DFT results

In2Ba3Ge4 (C2/m) was studied in DFT-r2SCAN, where its free-carrier plasma frequency equals 3.20 eV, its v_F,rms equals 5.20 ×10⁵ m/s, its ρ·λ equals 25.8 ×10⁻¹⁶ Ω m², its lowest Drude plasma frequency equals 2.84 eV, its largest principal plasma frequency equals 3.59 eV and its ρ × λ (best axis) equals 21.0 ×10⁻¹⁶ Ω m².
ZnRe2Hf3 (P4/mmm) was studied in DFT-r2SCAN, where its free-carrier plasma frequency equals 4.46 eV, its v_F,rms equals 4.83 ×10⁵ m/s, its ρ·λ equals 13.6 ×10⁻¹⁶ Ω m², its lowest Drude plasma frequency equals 4.17 eV, its largest principal plasma frequency equals 4.60 eV and its ρ × λ (best axis) equals 12.3 ×10⁻¹⁶ Ω m².
Within DFT-r2SCAN, Zr4ScP5 (I4/mmm) is found to have a free-carrier plasma frequency of 5.69 eV, a v_F,rms of 7.40 ×10⁵ m/s, a ρ·λ of 11.9 ×10⁻¹⁶ Ω m², a lowest Drude plasma frequency of 5.21 eV, a largest principal plasma frequency of 5.91 eV and a ρ × λ (best axis) of 10.7 ×10⁻¹⁶ Ω m².
Al16Ni7Zr6 (Fm-3m) was studied in DFT-r2SCAN, where its free-carrier plasma frequency equals 2.37 eV, its v_F,rms equals 2.68 ×10⁵ m/s and its ρ·λ equals 28.3 ×10⁻¹⁶ Ω m².
Within DFT-r2SCAN, La4RuGe (C2/c) is found to have a free-carrier plasma frequency of 2.08 eV, a v_F,rms of 2.64 ×10⁵ m/s, a ρ·λ of 32.2 ×10⁻¹⁶ Ω m², a lowest Drude plasma frequency of 1.66 eV, a largest principal plasma frequency of 2.48 eV and a ρ × λ (best axis) of 23.5 ×10⁻¹⁶ Ω m².
YTe2S (Cmcm) was studied in r2SCAN+rVV10, where its free-carrier plasma frequency equals 6.77 eV, its v_F,rms equals 17.5 ×10⁵ m/s, its ρ·λ equals 18.8 ×10⁻¹⁶ Ω m², its lowest Drude plasma frequency equals 0.31 eV, its largest principal plasma frequency equals 8.48 eV and its ρ × λ (best axis) equals 12.1 ×10⁻¹⁶ Ω m².
Co4Fe (C2/m) was studied in DFT-r2SCAN, where its free-carrier plasma frequency equals 7.46 eV, its v_F,rms equals 5.52 ×10⁵ m/s, its ρ·λ equals 6.48 ×10⁻¹⁶ Ω m², its lowest Drude plasma frequency equals 7.20 eV, its largest principal plasma frequency equals 7.87 eV and its ρ × λ (best axis) equals 5.56 ×10⁻¹⁶ Ω m².
Within DFT-r2SCAN, AlGaPt4Sc2 (Amm2) is found to have a free-carrier plasma frequency of 4.29 eV, a v_F,rms of 4.85 ×10⁵ m/s, a ρ·λ of 14.2 ×10⁻¹⁶ Ω m², a lowest Drude plasma frequency of 3.26 eV, a largest principal plasma frequency of 4.75 eV and a ρ × λ (best axis) of 11.1 ×10⁻¹⁶ Ω m².
NiCo3 (Pm-3m) was studied in DFT-r2SCAN, where its free-carrier plasma frequency equals 7.34 eV, its v_F,rms equals 5.35 ×10⁵ m/s, its ρ·λ equals 6.65 ×10⁻¹⁶ Ω m² and its current spin polarisation P equals 56 %.
Within DFT-r2SCAN, Ga3ZnMg2 (Cm) is found to have a free-carrier plasma frequency of 5.61 eV, a v_F,rms of 10.5 ×10⁵ m/s, a ρ·λ of 17.2 ×10⁻¹⁶ Ω m², a lowest Drude plasma frequency of 4.76 eV, a largest principal plasma frequency of 6.16 eV and a ρ × λ (best axis) of 14.1 ×10⁻¹⁶ Ω m².
V2TaTe6 (C2/m) was studied in r2SCAN+rVV10, where its free-carrier plasma frequency equals 1.70 eV, its v_F,rms equals 3.52 ×10⁵ m/s, its ρ·λ equals 69.8 ×10⁻¹⁶ Ω m², its lowest Drude plasma frequency equals 0.38 eV, its largest principal plasma frequency equals 2.25 eV and its ρ × λ (best axis) equals 37.6 ×10⁻¹⁶ Ω m².
Within DFT-r2SCAN, TiAuIn (P63/mmc) is found to have a free-carrier plasma frequency of 3.03 eV, a v_F,rms of 4.03 ×10⁵ m/s, a ρ·λ of 22.6 ×10⁻¹⁶ Ω m², a lowest Drude plasma frequency of 2.62 eV, a largest principal plasma frequency of 3.72 eV and a ρ × λ (best axis) of 16.2 ×10⁻¹⁶ Ω m².
Within DFT-r2SCAN, SnCu3Se3S (Cm) is found to have a free-carrier plasma frequency of 2.91 eV, a v_F,rms of 3.84 ×10⁵ m/s, a ρ·λ of 23.4 ×10⁻¹⁶ Ω m², a lowest Drude plasma frequency of 2.89 eV, a largest principal plasma frequency of 2.95 eV and a ρ × λ (best axis) of 23.1 ×10⁻¹⁶ Ω m².
Within DFT-r2SCAN, InPdSc2 (P4/mmm) is found to have a free-carrier plasma frequency of 4.46 eV, a v_F,rms of 5.16 ×10⁵ m/s, a ρ·λ of 13.7 ×10⁻¹⁶ Ω m², a lowest Drude plasma frequency of 4.03 eV, a largest principal plasma frequency of 4.66 eV and a ρ × λ (best axis) of 12.7 ×10⁻¹⁶ Ω m².
Within r2SCAN+rVV10, AgY4Te3 (Cmmm) is found to have a free-carrier plasma frequency of 2.84 eV, a v_F,rms of 3.54 ×10⁵ m/s, a ρ·λ of 24.8 ×10⁻¹⁶ Ω m², a lowest Drude plasma frequency of 2.57 eV, a largest principal plasma frequency of 3.07 eV and a ρ × λ (best axis) of 22.2 ×10⁻¹⁶ Ω m².
SnZnTi4 (C2/m) was studied in DFT-r2SCAN, where its free-carrier plasma frequency equals 2.26 eV, its v_F,rms equals 2.67 ×10⁵ m/s, its ρ·λ equals 29.6 ×10⁻¹⁶ Ω m², its lowest Drude plasma frequency equals 1.91 eV, its largest principal plasma frequency equals 2.62 eV and its ρ × λ (best axis) equals 24.8 ×10⁻¹⁶ Ω m².
Sc2RhSn6 (Cmmm) was studied in DFT-r2SCAN, where its free-carrier plasma frequency equals 4.54 eV, its v_F,rms equals 6.05 ×10⁵ m/s, its ρ·λ equals 15.6 ×10⁻¹⁶ Ω m², its lowest Drude plasma frequency equals 3.52 eV, its largest principal plasma frequency equals 5.34 eV and its ρ × λ (best axis) equals 11.8 ×10⁻¹⁶ Ω m².
Within DFT-r2SCAN, Zn9Mg2Ca3 (Immm) is found to have a free-carrier plasma frequency of 4.36 eV, a v_F,rms of 6.15 ×10⁵ m/s, a ρ·λ of 17.1 ×10⁻¹⁶ Ω m², a lowest Drude plasma frequency of 4.05 eV, a largest principal plasma frequency of 4.82 eV and a ρ × λ (best axis) of 14.2 ×10⁻¹⁶ Ω m².
Within DFT-r2SCAN, Pt2PdAs (Cmcm) is found to have a free-carrier plasma frequency of 4.84 eV, a v_F,rms of 6.59 ×10⁵ m/s, a ρ·λ of 14.4 ×10⁻¹⁶ Ω m², a lowest Drude plasma frequency of 4.17 eV, a largest principal plasma frequency of 5.30 eV and a ρ × λ (best axis) of 13.0 ×10⁻¹⁶ Ω m².
Within DFT-r2SCAN, Sn3In (Immm) is found to have a free-carrier plasma frequency of 8.60 eV, a v_F,rms of 13.3 ×10⁵ m/s, a ρ·λ of 9.26 ×10⁻¹⁶ Ω m², a lowest Drude plasma frequency of 8.10 eV, a largest principal plasma frequency of 8.86 eV and a ρ × λ (best axis) of 8.80 ×10⁻¹⁶ Ω m².
Mo2W5Nb (I4/mmm) was studied in DFT-r2SCAN, where its free-carrier plasma frequency equals 7.40 eV, its v_F,rms equals 9.35 ×10⁵ m/s and its ρ·λ equals 8.95 ×10⁻¹⁶ Ω m².
Within DFT-r2SCAN, Zn15Ni2Ca2 (R-3m) is found to have a free-carrier plasma frequency of 4.08 eV, a v_F,rms of 5.71 ×10⁵ m/s, a ρ·λ of 18.0 ×10⁻¹⁶ Ω m², a lowest Drude plasma frequency of 3.78 eV, a largest principal plasma frequency of 4.63 eV and a ρ × λ (best axis) of 14.9 ×10⁻¹⁶ Ω m².
AlPd6Sr2As (R-3m) was studied in DFT-r2SCAN, where its free-carrier plasma frequency equals 0.82 eV, its v_F,rms equals 2.48 ×10⁵ m/s, its ρ·λ equals 233 ×10⁻¹⁶ Ω m², its lowest Drude plasma frequency equals 0.61 eV, its largest principal plasma frequency equals 0.90 eV and its ρ × λ (best axis) equals 196 ×10⁻¹⁶ Ω m².
Within DFT-r2SCAN, AgCu6Pt (P4/mmm) is found to have a free-carrier plasma frequency of 6.19 eV, a v_F,rms of 8.78 ×10⁵ m/s, a ρ·λ of 11.8 ×10⁻¹⁶ Ω m², a lowest Drude plasma frequency of 6.16 eV, a largest principal plasma frequency of 6.24 eV and a ρ × λ (best axis) of 11.5 ×10⁻¹⁶ Ω m².